{"compound": "TiBr2", "space_group": "P-3m1", "expt.": "formation enthalpy -405.43 kJ/mol, or -1.4007 eV/atom (powder, 298 K)", "method": "r2SCAN+U+rVV10", "formation energy per atom [eV per atom]": -1.47}